DFT results

r2SCANh predicts that triclinic K₁₆OsS₄₀Ti₁₅ (P1) has a net magnetization of 0.0 μB per atom. DFT-r2SCAN predicts that orthorhombic B₂LaO₆Y (Pmc2₁) has a net magnetization of 0.0 μB per atom. DFT-r2SCAN predicts that monoclinic Au₂Ba₂₃O₃₆Pt₁₁ (Pm) has a net magnetization of 0.0 μB per atom. DFT-r2SCAN predicts that rhombohedral Ba₆Pd₅ (R3̄) has a net magnetization of 0.0 μB per atom. DFT-r2SCAN predicts that tetragonal Al₄Ba₄Mg₃O₁₂ (I4/mmm) has a net magnetization of 0.0 μB per atom. DFT-PBEsol predicts that monoclinic Al₄Be₂Ga₂O₁₁ (C2/c) has a net magnetization of 0.0 μB per atom. DFT-r2SCAN predicts that hexagonal PtRe (P6₃/mmc) has a net magnetization of 0.0 μB per atom. DFT-r2SCAN predicts that tetragonal Li₈SSeTe₂ (I4/mmm) has a net magnetization of 0.0 μB per atom. HSE06+D3 gives orthorhombic F₂Ge₃Se₅ (C222₁) a net magnetization of 0.0 μB per atom. DFT-r2SCAN predicts that cubic Ge₄Nb₄Rh₃Ru (P4̄3m) has a net magnetization of 0.0 μB per atom. DFT-r2SCAN predicts that NaHfW3Si8N16 (P-6m2) has a net magnetization of 0.0 μB per atom. r2SCANh predicts that triclinic AuBi₄InO₂₈Sn₆Y₄ (P1) has a net magnetization of 0.0 μB per atom. DFT-r2SCAN predicts that rhombohedral Al₃MnZr₂ (R3̄m) (remark: the magnetic order is undecided) has a net magnetization of 0.0 μB per atom. DFT-r2SCAN predicts that cubic Ce₄Ge₆Tc₇ (Im3̄m) has a net magnetization of 0.2 μB per atom. DFT-r2SCAN gives orthorhombic Ga₆Re₅Si₆W (Cmm2) a net magnetization of 0.0 μB per atom. r2SCAN+U gives monoclinic Co₃La₄O₁₂W (P2₁/c) a net magnetization of 0.0 μB per atom. r2SCAN+rVV10 gives monoclinic CsSc₈Si₂Te₈ (P2/m) a net magnetization of 0.0 μB per atom. DFT-r2SCAN gives hexagonal GaLiNb₂O₄ (P6₃/mmc) a net magnetization of 0.0 μB per atom. DFT-r2SCAN gives rhombohedral CN₄SrZr₄ (R3̄m) a net magnetization of 0.0 μB per atom. r2SCAN+rVV10 gives In4TiSe4S4 (R3m) a net magnetization of 0.0 μB per atom. DFT-r2SCAN gives FeZn (P4/nmm) a net magnetization of 0.0 μB per atom. DFT-r2SCAN predicts that monoclinic O₁₆RbSr₂Th₂Ti₄V (P2₁/c) has a net magnetization of 0.0 μB per atom. DFT-r2SCAN gives Pd3Hg (I4/mmm) a net magnetization of 0.0 μB per atom. DFT-r2SCAN gives BeZrN2 (Cm) a net magnetization of 0.0 μB per atom.